Task: estimate the r2SCAN+rVV10 result for SiGe(110) covered by PrPt2(110) (remark: this method failed a lab check: work of separation).
Answer: work of separation W_sep 2.87 J m⁻²

Q: What does r2SCAN+rVV10 give for I4/mmm In(101) on I4/mmm Dy2O2Te(101) (remark: this method failed a lab check: work of separation)?
A: The work of separation W_sep is 0.75 J m⁻².

Task: estimate the r2SCAN+rVV10 result for Sr(001) on MoC(10−11) (tungsten carbide structure).
Answer: work of separation W_sep 1.70 J m⁻², Wad (capped at 2γ_metal) 0.84 J m⁻², wetting angle 0 degrees and interface distance d_int 2.44 Å

Q: What does r2SCAN+rVV10 give for CsBr(100) covered by Co2FeAl(100) (remark: this method failed a lab check: work of separation)?
A: The work of separation W_sep is 0.52 J m⁻².

Task: estimate the r2SCAN+rVV10 result for rhombohedral GeTe(11-20) covered by LiPb(11-20) (remark: this method failed a lab check: work of separation).
Answer: work of separation W_sep 0.72 J m⁻²

Task: estimate the r2SCAN+rVV10 result for Bi2In4S9(001) covered by InSb(110).
Answer: work of separation W_sep 0.50 J m⁻², d_min (film–substrate) 2.48 Å and interface dipole -0.55 eV

Q: What does r2SCAN+rVV10 give for InGaSb2(100) [zincblende (110)] covered by TiTc(110) (remark: this method failed a lab check: work of separation)?
A: The work of separation W_sep is 2.62 J m⁻².

Q: What does r2SCAN+rVV10 give for SrNb2O6(101) covered by TiO2(101) (P4_2/mnm)?
A: The work of separation W_sep is 1.29 J m⁻², the d_min (film–substrate) is 1.93 Å and the interface dipole is 0.40 eV.

Task: estimate the r2SCAN+rVV10 result for Sb2Se3(100) covered by Rh(111) (remark: this method failed a lab check: work of separation).
Answer: work of separation W_sep 2.14 J m⁻²

Task: estimate the r2SCAN+rVV10 result for the HfO2(−111) (baddeleyite type)–Ir(001) interface (remark: this method failed a lab check: a work of adhesion's change between two substrates).
Answer: work of separation W_sep 1.58 J m⁻², Wad (capped at 2γ_metal) 1.58 J m⁻² and wetting angle 124 degrees

Q: What does r2SCAN+rVV10 give for Mg2V2O7(001) covered by Lu2Si2O7(110)?
A: The work of separation W_sep is 2.10 J m⁻², the d_min (film–substrate) is 2.15 Å and the interface dipole is -0.17 eV.

Q: What does r2SCAN+rVV10 give for CaGe2O5(010) covered by HfMo2(111) (remark: this method failed a lab check: work of separation)?
A: The work of separation W_sep is 2.78 J m⁻².